compound; system; functional; remark; result
P42/nmc tetragonal HfO2 containing 6.25% silicon and 6.25% tin on the metal sites; zero external stress, random alloy modelled by one Hf28Si2Sn2O64 SQS; HSE06; "the same calculation in r2SCAN+rVV10 missed its lab check; the tetragonal cell is distorted, and is tetragonal only on average; functionals disagree widely"; "tr(ε^S)/3 (static, relative) 21.1; lowest principal low-frequency permittivity at constant strain, electronic plus ionic 15.9; intermediate principal clamped static permittivity ε^S 22.6; ε_max^S (static, largest principal value) 24.8"
polar orthorhombic HfO2 (space group Pca2_1) with 3.12% of the cations replaced by Mg and 3.12% by Mo; zero external stress, random alloy modelled by one Hf30MgMoO64 SQS; PBEsol; -; "tr(ε^S)/3 (static, relative) 23.6; static dielectric constant along the long a axis at fixed strain 21.1; static dielectric constant along b at fixed strain 25.6; κ along the polar axis c (static, fixed strain) 24.2"
La,Si-codoped polar orthorhombic (Pca2_1) HfO2 with La on 12.5% and Si on 6.25% of the cation sites and compensating vacancies on 3.12% of the O sites; zero external stress, random alloy modelled by one Hf26La4Si2O62 SQS; LDA; -; "tr(ε^S)/3 (static, relative) 24.4; static dielectric constant along the long a axis at fixed strain 22.2; static dielectric constant along b at fixed strain 26.3; κ along the polar axis c (static, fixed strain) 24.7"
anatase TiO2:Zn,Sb (4 Zn and 8 Sb at Ti sites, 12-formula-unit cell); stress-free monoclinic cell (Cm), most stable ordering examined, axes of the anatase prototype with a ≤ b, constant-strain values for one domain at 0 K; r2SCAN+rVV10 with PBEsol's Born charges and ε∞; this method missed its lab check; "orientationally averaged static dielectric constant 10.7; static dielectric tensor component ε_aa 11.2; zero-frequency dielectric constant for E ∥ b 11.2; total (ionic + electronic) dielectric constant in the c direction 9.68"
Bi/Sc co-doped BaTiO3 perovskite (1 Bi replacing Ba and 1 Sc replacing Ti per 8 f.u.); one quasi-random atomic arrangement, lattice vectors frozen at their stress-free values, symmetry R3m, pseudo-cubic axes a, b, c from shortest to longest, one domain at 0 K; LDA; "the same calculation in r2SCAN+rVV10 missed its lab check; the cell is polar, so this may be a frozen ferroelectric's response"; "orientationally averaged static dielectric constant 64.7; static dielectric tensor component ε_aa 64.7; zero-frequency dielectric constant for E ∥ b 64.7; total (ionic + electronic) dielectric constant in the c direction 64.7"
monoclinic (P21/c) HfO2 with Y on 3.12% of cation sites and F on 1.56% of anion sites; zero external stress, random alloy modelled by one Hf31YO63F SQS; PBEsol; -; "tr(ε^S)/3 (static, relative) 18.0; lowest principal low-frequency permittivity at constant strain, electronic plus ionic 14.9; intermediate principal clamped static permittivity ε^S 18.7; ε_max^S (static, largest principal value) 20.5"
polar orthorhombic (Pca21) ZrO2 with Ge on 3.12% of the cation sites and Sn on 3.12% of the cation sites; stress-free, one quasi-random Zr30GeSnO64 cell; r2SCAN+rVV10; -; "tr(ε^S)/3 (static, relative) 25.6; static dielectric constant along the long a axis at fixed strain 20.7; static dielectric constant along b at fixed strain 27.3; κ along the polar axis c (static, fixed strain) 28.7"
polar orthorhombic Hf0.5Zr0.5O2 (space group Pca2_1) with 3.12% of the cations replaced by Ba and 6.25% by Ta; zero external stress, random alloy modelled by one Zr15Hf14Ta2BaO64 SQS; PBEsol; -; "tr(ε^S)/3 (static, relative) 25.9; static dielectric constant along the long a axis at fixed strain 22.7; static dielectric constant along b at fixed strain 29.0; κ along the polar axis c (static, fixed strain) 25.8"
perovskite SrHfO3:La,Na (1 La_Sr + 1 Na_Sr per 8 f.u.); stress-free Pm cell, most stable ordering found, pseudocubic frame with a ≤ b ≤ c, single-domain state at 0 K, strain held fixed; LDA; the same calculation in r2SCAN+rVV10 missed its lab check; "orientationally averaged static dielectric constant 28.3; static dielectric tensor component ε_aa 27.8; zero-frequency dielectric constant for E ∥ b 28.4; total (ionic + electronic) dielectric constant in the c direction 28.7"
polar orthorhombic ZrO2 (space group Pca2_1) with 6.25% of the cations replaced by Ba and 12.5% by Nb; zero external stress, random alloy modelled by one Zr26Nb4Ba2O64 SQS; r2SCAN+rVV10; -; "tr(ε^S)/3 (static, relative) 28.8; static dielectric constant along the long a axis at fixed strain 25.0; static dielectric constant along b at fixed strain 31.4; κ along the polar axis c (static, fixed strain) 29.9"
t-phase ZrO2 (P42/nmc) with 12.5% Al (cation-site basis) and 3.12% compensating O vacancies (O-site basis); lattice-matched to the polar phase's (001) plane under -2% biaxial strain, own minimum-energy orientation, cation disorder from a single Zr28Al4O62 SQS; PBEsol; "the same calculation in r2SCAN+rVV10 missed its lab check; the tetragonal cell is distorted, and is tetragonal only on average"; "tr(ε^S)/3 (static, relative) 27.3; strain-clamped static relative permittivity normal to the film, fourfold axis perpendicular to the film normal 30.4; lowest principal low-frequency permittivity at constant strain, electronic plus ionic 24.2; intermediate principal clamped static permittivity ε^S 27.1; ε_max^S (static, largest principal value) 30.5"
Ruddlesden-Popper Sr4Ti3O10 supercell (2 f.u.) in which Sn replaces 2 of the Ti atoms; lowest arrangement found, stress-free, space group Cmce, the ideal Ruddlesden-Popper cell's axes a ≤ b, single domain at 0 K and fixed strain; r2SCAN+rVV10 with PBEsol's Born charges and ε∞; "this method missed its lab check; the Ruddlesden-Popper cell can't hold tilts that may lower it; functionals give different space groups"; "orientationally averaged static dielectric constant 108; static dielectric tensor component ε_aa 151; zero-frequency dielectric constant for E ∥ b 151; total (ionic + electronic) dielectric constant in the c direction 21.0"